First-principles data

crystal; space group; case; theory; remark; result; experimental value
monoclinic Al3B5N8; C2; biaxial ε_∥ = -1.5%, (100) plane; rev-vdW-DF2; -; volume per atom 8.6 Å³ per atom; -
tetragonal BaSrCa2Ti4O12; I4/mmm; biaxial ε_∥ = +1%, (001) plane; rigid-ion Morse (force field); -; volume per atom 12.1 Å³ per atom; -
Cd5ZnS5Se; P31m; -; rSCAN; -; harmonic mean of the directional hole effective masses 0.406 m_e; -
trigonal ScInGaN3; P3m1; (10-10) in-plane biaxial strain of -2.4%, no out-of-plane cell relaxation; SCAN; -; electron effective mass m* 0.45 m_e; -
Cs2CdSeSO6; R3m; at 3 GPa; DFT (LDA); -; volume per atom 16.4 Å³ per atom; -
orthorhombic KAuO2; Cmcm; -; DFT-PBEsol; -; "mass density 5.834 g/cm³; average distance from each atom to its closest neighbor 2.161 angstrom; a-axis lattice constant 4.304 angstrom; length of lattice vector b 11.84 angstrom; c-axis lattice parameter 5.992 angstrom; average distance from the K site to its 9 nearest neighbors 2.957 angstrom"; KAuO2 (Pmmm): density = 7.06 g/cm³ (X-ray powder diffraction)
hexagonal SiGe3; P6_3mc; -; DFT-r2SCAN; doubtful: it includes the strain energy of another functional's geometry; formation energy 0.02 eV per atom; -
SnI2; -; nanosheet, fixed PbI2 cell; DFT (LDA); -; theoretical smallest direct gap 2.289 eV; -
tetragonal Li4SrTe2Br2; P4/mmm; -; SevenNet-0+D3(BJ) (machine-learned potential); -; bulk modulus K 20 GPa; -
GaAlSb2; R3m; -; LAK; -; theoretical E_gap 0.90 eV; -
monoclinic TiNb2N3; C2/m; -; DFT-PBEsol; -; volume per atom 10.1 Å³ per atom; -
orthorhombic BiSbTe3; Pmc2_1; -; HSE06@PBE; -; theoretical smallest direct gap 0.714 eV; -